DFT results

Ti6Re5Sn in No. 71
functional: r2SCAN
ρ_calc: 11.92 g/cc
energy above the lowest-energy combination of other phases: 17 meV/atom
atomisation energy per atom: 6.20 eV atom⁻¹
electronic density of states at the Fermi level N(EF): 0.76 per eV per atom